Computed values

Q: What does SG4 give for RbY₂TlSe₄ (P6̄m2) (+1% equibiaxial strain in (112̄0))?
A: The mean atomic volume is 29.0 Å³ per atom.

Q: What does DFT-PBEsol give for BeAg₂SiTe₃S (P1)?
A: The photon energy at which the absorption coefficient reaches 10 μm⁻¹ is 1.855 eV, the reflectivity R(λ = 589 nm) is 38.02 %, the RI at 589 nm is 3.836, the optical extinction coefficient at a wavelength of 589 nm is 1.170, the RI at 193 nm is 1.616 and the optical extinction coefficient at a wavelength of 193 nm is 2.005.

Task: estimate the DFT-HSE06 result for Hf₃ScBi₂As₂ (P3m1).
Answer: near-Fermi-level density of states (DOS, window half-width ≈ 0.2 eV) 0.416 states/eV per atom

Q: What does HSE06+BSE give for SiGeO₄ (I4̄) (+5.4% [100]/[001] shear strain)?
A: The lowest direct exciton binding energy is 1.473 eV and the index of refraction at 589 nm (excitons included) is 1.643.

Task: estimate the EAM (force field) result for Co₃Ni (P6̄m2) (under 16 GPa pressure).
Answer: mean atomic volume 10.5 Å³ per atom

Q: What does r2SCAN+D3(BJ) give for downeyite (SeO₂) (under 3 GPa pressure)?
A: The median optical transition energy is 7.278 eV.

Q: What does DFT-HSE06 give for Cd₂Zn₃Se₃Te₂ (R3m)?
A: The unit-cell edge length a is 4.270 Å, the unit-cell parameter c is 52.74 Å, the ρ_calc is 5.463 g/cm^3, the mean nearest-neighbor separation is 2.581 Å, the shortest Se–X distance (X in the first shell) is 2.463 Å and the distance from selenium to the furthest atom in its first coordination sphere is 2.659 Å.

Task: estimate the PET-OMat-S (machine-learned potential) result for WCrPd₆ (Pmm2).
Answer: Debye temperature Θ_D from the average sound velocity 325.6 K

Q: What does HISS give for Sc2HfZr3Zn6 (I4mm)?
A: The near-Fermi-level density of states (DOS, window half-width ≈ 0.4 eV) is 0.463 states/eV per atom.

Q: What does r2SCAN+rVV10 give for CsTaBr₆ (C2/m) (cell parameters taken from CsTaCl₆)?
A: The calculated lowest direct bandgap is 2.199 eV.

Task: estimate the DFT-HSE06 result for K₂CdSiTe₄ (I4̄2m) (+2% equibiaxial strain in (110)).
Answer: mean atomic volume 35.0 Å³ per atom

Task: estimate the TM result for Hf₂Zr₂NbN₅ (R3̄m) (remark: doubtful: it includes the strain energy of another functional's geometry).
Answer: enthalpy of formation -1.74 eV per atom

Task: estimate the DFT-PBEsol result for Ba₂GaSe₄ (P2₁/c).
Answer: mean atomic volume 29.7 Å³ per atom

Task: estimate the r2SCAN-L result for Sn₅C₄O (Immm) (+3% equibiaxial strain in (001)).
Answer: near-Fermi-level density of states (DOS, window half-width ≈ 0.2 eV) 0.168 states/eV per atom

Q: What does OFR2 give for LaRuN₂ (P3₁21) (cell parameters taken from LaFeN₂)?
A: The near-Fermi-level density of states (DOS, window half-width ≈ 0.4 eV) is 0.613 states/eV per atom.

Task: estimate the DFT-PBEsol result for Rh3IrAl4 (P4/mmm) (+2% biaxial strain in the (110) plane).
Answer: mean atomic volume 13.5 Å³ per atom

Q: What does HSEsol give for HfTiAsB (P6₃mc) (cell parameters taken from HfTiAsP)?
A: The calculated band-gap energy is 0.00 eV.

Q: What does PET-MAD-S 1.6+D3(BJ) (machine-learned potential) give for Zr₂SnS₆ (P3̄m1) (-3.6% (0001) biaxial strain, out-of-plane dimension fixed)?
A: The strain energy is 32.34 meV per atom and the mean in-plane stress (negative in compression) is -6.720 GPa.

Q: What does DFT-HSE06 give for SrB2O3F2 (P31m)?
A: The calculated lowest direct bandgap is 9.552 eV.

Task: estimate the HSE06+D3(BJ) result for C4H5N2O3P (P21/c) (at 4 GPa).
Answer: calculated lowest direct bandgap 3.844 eV

Q: What does DFT-HSE06 give for alpha-CdP₂?
A: The distance from phosphorus to the furthest atom in its first coordination sphere is 2.200 Å.

Task: estimate the DFT-PBEsol result for InB₄P₅ (R3m).
Answer: enthalpy of formation -0.21 eV per atom

Task: estimate the r2SCAN+rVV10 result for W₂MoTe₆ (C2/m).
Answer: ρ_calc 8.693 g/cm^3, mean nearest-neighbor separation 2.680 Å, unit-cell edge length a 17.70 Å, lattice constant b 3.517 Å, unit-cell parameter c 8.297 Å and lattice angle β of the conventional cell 114.6 deg

Task: estimate the rev-vdW-DF2+SOC result for ZrTa₂Fe₃ (P4/mmm).
Answer: total magnetic moment per atom 0.32 Bohr magnetons per atom

Task: estimate the PET-OMat-S (machine-learned potential) result for Pd₂CuIn (P4/mmm) (-2% equibiaxial strain in (110)).
Answer: strain energy 8.202 meV per atom and mean in-plane stress (negative in compression) -4.141 GPa

Q: What does HSE06+D3(BJ) give for IrSnS₄ (P2/m) (remark: without LO-TO splitting)?
A: The highest optical phonon frequency at Γ is 384 cm^-1.

Task: estimate the HLE17 result for MgGa₂SiO₆ (R3).
Answer: electron effective mass 0.37 m0

Q: What does DFT-r2SCAN give for monoclinic ZnWO₄?
A: The electron effective mass is 1.42 m0.

Q: What does TPSS give for orthorhombic RuB₂ (remark: doubtful: it includes the strain energy of another functional's geometry)?
A: The enthalpy of formation is -0.27 eV per atom.

Task: estimate the rSCAN result for C₈H₂₆Al₂N₄ (P1̄).
Answer: hole effective mass (harmonic mean over directions) 2.937 m0

Q: What does DFT-r2SCAN give for Ba₂PtCu (P2₁/m)?
A: The near-Fermi-level density of states (DOS, window half-width ≈ 0.2 eV) is 0.601 states/eV per atom, the Voigt–Reuss–Hill shear modulus is 14.83 GPa, the aggregate Young's modulus Y (VRH) is 37.97 GPa, the ΔE relative to R3m is 18.57 meV per atom, the isotropic Poisson ratio (VRH) is 0.280 and the polycrystalline longitudinal elastic wave velocity v_l is 2.601 km s⁻¹.

Task: estimate the DFT-r2SCAN result for BaPbSn₂O₆ (Amm2).
Answer: ρ_calc 8.049 g/cm^3, mean nearest-neighbor separation 2.176 Å, unit-cell edge length a 4.128 Å, lattice constant b 8.256 Å and average Sn-site bond length (5 nearest neighbors) 2.060 Å